Simulation summary

alpha-aluminum(III) oxide in R-3c, No. 167, Br at the O position (Br_O), spin state with total moment 1 μB for defect charge +2 and 0 μB for defect charge +1, metastable form of the defect at charge +1 by r2SCAN (remark: one charge is never the lowest (negative U); this method missed its lab check) => (+2/+1) charge transition level above the VBM 0.42 eV, (+2/+1) charge transition level below the CBM 6.73 eV
monoclinic AlCu in C2/m, No. 12, Al vacancy (V_Al), 4i Wyckoff site of Al, closest atom Cu at a distance of 2.50 Å, unit cell with β = 125° by PBEsol + dilute-defect thermodynamics (remark: not checked against measurements) => E_f,eff (low T, stoichiometric composition) 1.72 eV
amorphous InGaZnO4 (cooled at 270 K/ps), O atom (bonded to 2 In and 2 Zn; 2.57 Å from the defect) at an O vacancy (charge 0; the missing O was bonded to 1 In, 2 Ga and 1 Zn; nearest metals Ga at 1.5 Å, Zn at 1.7 Å, Ga at 2.4 Å, In at 2.5 Å and In at 3.5 Å) by r2SCAN (remark: not checked against measurements; a learned potential made the glass; with the core hole its sign may differ) => O 1s binding energy shift in the initial-state approximation, relative to the O mean in the pristine film 0.33 eV, initial-state ΔBE(O 1s) vs. the same atom without the defect 0.11 eV
α-cristobalite SiO2(101) with 4.9 single silanols per nm², surface O atom (bonded to Si, and to Si of the adsorbate; 0.1 Å above the adsorbate-free surface's top heavy atom) beside the adsorbed product of the step O-SiMe2(NMe2)* + H2O → O-SiMe(NMe2)(OH)* + CH4 (earlier: SiMe2(NMe2)2 binds at O-H and loses NMe2 as HNMe2), coverage 0.61 per nm² by r²SCAN+rVV10 (remark: the product may have lower forms) => r(O-Si) 1.60 angstrom, d(O–Si_ads) 1.62 angstrom
N on O's site in amorphous In-Ga-Zn oxide (In:Ga:Zn = 3:1:2), mean over sites by HSE06 (remark: a learned potential made the glass; not checked against measurements, and a related check on crystals missed) => (+1/-1) charge transition level above the VBM 1.63 eV
Si2H6 on the Sc/Si-terminated ScSi(010) surface (c < a < b setting) by r²SCAN+rVV10//rev-vdW-DF2 (remark: the same calculation in rev-vdW-DF2 missed its lab check on binding energies) => adsorption free energy in the harmonic approximation at 200 °C and 10 Pa -0.68 eV, adsorption free energy in the harmonic approximation at 300 °C and 10 Pa -0.41 eV, adsorption free energy in the harmonic approximation at 400 °C and 10 Pa -0.14 eV
zinc-blende InP in F-43m, vacancy of P, net spin 1 μB at charge 0 and 0 μB at charge -1 by HISS (remark: one charge is never the lowest (negative U); such barriers missed their lab check, and real ones can be far lower) => classical electron-capture energy barrier from the crossing of the configuration-coordinate curves, initial charge 0 0.00 eV, Marcus electron-capture barrier, q = 0 0.00 eV, hole capture barrier from Marcus theory (initial charge state -1) 0.24 eV
bare (-111) surface of the monoclinic polymorph of ZrO2, ordered monolayer of the thiol C18H38S (R-SH → RS* + H*, R = octadecyl, H* on a surface anion), molecules packed at 2.25 per nm², 1 to a cell by r²SCAN+rVV10 on rev-vdW-DF2 geometries (remark: not checked against measurements) => per-molecule reaction energy ΔEr (from the uncoated surface and gaseous reactant, ΔEr < 0 favorable) -3.08 eV